When Hf2TiCu4Si4 [No. 71] is calculated with DFT (r2SCAN) (remark: metallic, and in good metals electrons carry most of the heat), the bulk over shear modulus is 1.76, the longitudinal sound speed is 5.87 km/s, the transverse sound speed is 3.34 km/s, the mean sound speed is 3.71 km/s, the Debye temperature is 456 K and the minimum lattice thermal conductivity is 1.2 W/(m K).
We ran DFT (r2SCAN) on Li3Ni3Sn2 [No. 160] and found that its absorption of a small sphere in water (400 to 700 nm) is 28 μm²/μm³ and its absorption of a small sphere in water (700 to 1350 nm) is 6.0 μm²/μm³.